r²SCAN predicts that Co5CaP3 (Cmcm) has an electrons per atom (filled shells, Co 3d) of 7.9, a band centre from the Fermi level (filled shells, Co 3d) of -2.27 eV, an electrons per atom (filled shells, P 3p) of 3.9 and a band centre from the Fermi level (filled shells, P 3p) of -5.18 eV.
r2SCAN+rVV10 gives SnGaS3 (P21) an electrons per atom (filled shells, S 3p) of 4.5 and a band centre from the Fermi level (filled shells, S 3p) of -3.69 eV.
r²SCAN gives GaSc2As (Cmcm) an electrons per atom (filled shells, As 4s) of 1.6, a band centre from the Fermi level (filled shells, As 4s) of -10.97 eV, an electrons per atom (filled shells, As 4p) of 4.1 and a band centre from the Fermi level (filled shells, As 4p) of -2.88 eV.
r²SCAN predicts that La2NF (R-3m) has an electrons per atom (filled shells, La 5d) of 1.8, a band centre from the Fermi level (filled shells, La 5d) of -2.32 eV, an electrons per atom (filled shells, La 4f) of 0.2, a band centre from the Fermi level (filled shells, La 4f) of -2.37 eV, an electrons per atom (filled shells, N 2p) of 3.8 and a band centre from the Fermi level (filled shells, N 2p) of -3.53 eV.
r²SCAN predicts that SrIn2Si2O8 (P21/c) has an electrons per atom (filled shells, O 2p) of 5.1 and a band centre from the valence band top (filled shells, O 2p) of -2.26 eV.
r²SCAN gives GaZnPdIr (F-43m) an electrons per atom (filled shells, Ga 4s) of 1.2, a band centre from the Fermi level (filled shells, Ga 4s) of -7.97 eV, an electrons per atom (filled shells, Ga 4p) of 2.5 and a band centre from the Fermi level (filled shells, Ga 4p) of -4.71 eV.
r²SCAN gives Ru2NaRb3O8 (P-3m1) an electrons per atom (filled shells, Rb 4p) of 6.0, a band centre from the valence band top (filled shells, Rb 4p) of -10.40 eV, an electrons per atom (filled shells, Ru 4d) of 5.5, a band centre from the valence band top (filled shells, Ru 4d) of -5.75 eV, an electrons per atom (filled shells, O 2p) of 4.8 and a band centre from the valence band top (filled shells, O 2p) of -3.74 eV.
r2SCAN+U gives Mn8MgSi10O30 (P1) an electrons per atom (filled shells, Mn 3d) of 5.1, a band centre from the valence band top (filled shells, Mn 3d) of -3.17 eV, an electrons per atom (filled shells, Si 3p) of 0.9, a band centre from the valence band top (filled shells, Si 3p) of -6.31 eV, an electrons per atom (filled shells, O 2p) of 5.2 and a band centre from the valence band top (filled shells, O 2p) of -4.63 eV.
r²SCAN predicts that Sn4PtPdSr2 (Amm2) has an electrons per atom (filled shells, Pd 4d) of 9.4, a band centre from the Fermi level (filled shells, Pd 4d) of -3.51 eV, an electrons per atom (filled shells, Pt 5d) of 9.1, a band centre from the Fermi level (filled shells, Pt 5d) of -3.61 eV, an electrons per atom (filled shells, Sn 5s) of 1.6 and a band centre from the Fermi level (filled shells, Sn 5s) of -7.37 eV.
r²SCAN gives Pt2NiZr (I4/mmm) an electrons per atom (filled shells, Zr 4d) of 3.0, a band centre from the Fermi level (filled shells, Zr 4d) of -3.18 eV, an electrons per atom (filled shells, Ni 3d) of 8.9, a band centre from the Fermi level (filled shells, Ni 3d) of -1.32 eV, an electrons per atom (filled shells, Pt 5d) of 8.9 and a band centre from the Fermi level (filled shells, Pt 5d) of -3.65 eV.
r2SCAN+rVV10 predicts that NpSc2Rb2S6 (C2/m) has an electrons per atom (filled shells, Rb 4p) of 6.0, a band centre from the valence band top (filled shells, Rb 4p) of -10.59 eV, an electrons per atom (filled shells, Sc 3d) of 1.6, an electrons per atom (filled shells, Np 6d) of 2.4, an electrons per atom (filled shells, Np 5f) of 3.9 and a band centre from the valence band top (filled shells, Np 5f) of -0.54 eV.
r2SCAN+rVV10 gives Sn3RbAs3 (Pnma) an electrons per atom (filled shells, Rb 4p) of 6.0, a band centre from the valence band top (filled shells, Rb 4p) of -12.07 eV, an electrons per atom (filled shells, Sn 5s) of 1.5, a band centre from the valence band top (filled shells, Sn 5s) of -7.18 eV, an electrons per atom (filled shells, Sn 5p) of 2.3 and an electrons per atom (filled shells, As 4s) of 1.7.
r²SCAN predicts that Sc3CoRu2Sn3 (P-62m) has an electrons per atom (filled shells, Sc 3d) of 1.8, a band centre from the Fermi level (filled shells, Sc 3d) of -1.94 eV, an electrons per atom (filled shells, Co 3d) of 8.0, a band centre from the Fermi level (filled shells, Co 3d) of -1.77 eV, an electrons per atom (filled shells, Ru 4d) of 7.6 and a band centre from the Fermi level (filled shells, Ru 4d) of -1.82 eV.
r2SCAN+rVV10 gives C12H18Cl2N2O2 (P-1) an electrons per atom (filled shells, N 2p) of 2.9, a band centre from the valence band top (filled shells, N 2p) of -6.29 eV, an electrons per atom (filled shells, Cl 3p) of 5.7 and a band centre from the valence band top (filled shells, Cl 3p) of -0.25 eV.
r²SCAN gives IrCrVSi (F-43m) an electrons per atom (filled shells, V 3d) of 3.8, a band centre from the Fermi level (filled shells, V 3d) of -2.87 eV, an electrons per atom (filled shells, Cr 3d) of 5.5, a band centre from the Fermi level (filled shells, Cr 3d) of -1.63 eV, an electrons per atom (filled shells, Ir 5d) of 8.0 and a band centre from the Fermi level (filled shells, Ir 5d) of -4.51 eV.
r²SCAN gives Ga2IrRuLa (I-4m2) an electrons per atom (filled shells, La 5d) of 1.9, a band centre from the Fermi level (filled shells, La 5d) of -2.90 eV, an electrons per atom (filled shells, La 4f) of 0.2, a band centre from the Fermi level (filled shells, La 4f) of -1.81 eV, an electrons per atom (filled shells, Ru 4d) of 7.5 and a band centre from the Fermi level (filled shells, Ru 4d) of -1.86 eV.
r2SCAN+rVV10 gives Cd2MgCs2Se4 (C2/m) an electrons per atom (filled shells, Cs 5p) of 6.0, a band centre from the valence band top (filled shells, Cs 5p) of -8.20 eV, an electrons per atom (filled shells, Cd 4d) of 10, a band centre from the valence band top (filled shells, Cd 4d) of -7.92 eV, an electrons per atom (filled shells, Se 4p) of 5.2 and a band centre from the valence band top (filled shells, Se 4p) of -1.59 eV.
r2SCAN+U predicts that Tl2Cu3RuF12 (C2/m) has an electrons per atom (filled shells, Tl 6s) of 1.9, a band centre from the valence band top (filled shells, Tl 6s) of -3.87 eV, an electrons per atom (filled shells, Tl 6p) of 0.3, a band centre from the valence band top (filled shells, Tl 6p) of -4.53 eV, an electrons per atom (filled shells, Cu 3d) of 9.1 and a band centre from the valence band top (filled shells, Cu 3d) of -4.36 eV.
r²SCAN gives Pt3Ge (I4/mcm) an electrons per atom (filled shells, Pt 5d) of 9.0, a band centre from the Fermi level (filled shells, Pt 5d) of -3.61 eV, an electrons per atom (filled shells, Ge 4s) of 1.5, a band centre from the Fermi level (filled shells, Ge 4s) of -9.71 eV, an electrons per atom (filled shells, Ge 4p) of 2.6 and a band centre from the Fermi level (filled shells, Ge 4p) of -5.66 eV.
r2SCAN+rVV10 predicts that IrMnSe4 (P2/m) has an electrons per atom (filled shells, Mn 3d) of 5.3, a band centre from the Fermi level (filled shells, Mn 3d) of -3.41 eV, an electrons per atom (filled shells, Ir 5d) of 7.6, a band centre from the Fermi level (filled shells, Ir 5d) of -2.89 eV, an electrons per atom (filled shells, Se 4p) of 4.4 and a band centre from the Fermi level (filled shells, Se 4p) of -3.41 eV.
r²SCAN predicts that AlNi4Fe (C2/m) has an electrons per atom (filled shells, Fe 3d) of 6.6, a band centre from the Fermi level (filled shells, Fe 3d) of -3.33 eV, an electrons per atom (filled shells, Ni 3d) of 8.9, a band centre from the Fermi level (filled shells, Ni 3d) of -2.01 eV, an electrons per atom (filled shells, Al 3p) of 2.6 and a band centre from the Fermi level (filled shells, Al 3p) of -4.31 eV.
r²SCAN predicts that BaGa2AlGe (Imm2) has an electrons per atom (filled shells, Al 3p) of 2.0, a band centre from the Fermi level (filled shells, Al 3p) of -4.14 eV, an electrons per atom (filled shells, Ge 4s) of 1.4, a band centre from the Fermi level (filled shells, Ge 4s) of -9.01 eV, an electrons per atom (filled shells, Ge 4p) of 3.1 and a band centre from the Fermi level (filled shells, Ge 4p) of -3.45 eV.
r²SCAN predicts that RuIn2BiO8 (Cmmm) has an electrons per atom (filled shells, In 5p) of 0.7, a band centre from the valence band top (filled shells, In 5p) of -4.00 eV, an electrons per atom (filled shells, Ru 4d) of 5.6, a band centre from the valence band top (filled shells, Ru 4d) of -3.94 eV, an electrons per atom (filled shells, O 2p) of 4.9 and a band centre from the valence band top (filled shells, O 2p) of -3.09 eV.
r2SCAN+rVV10 gives Sr4AsSe2Cl (I4/mmm) an electrons per atom (filled shells, As 4s) of 1.8, a band centre from the valence band top (filled shells, As 4s) of -8.81 eV, an electrons per atom (filled shells, As 4p) of 5.0, a band centre from the valence band top (filled shells, As 4p) of -0.65 eV, an electrons per atom (filled shells, Se 4p) of 5.4 and a band centre from the valence band top (filled shells, Se 4p) of -2.36 eV.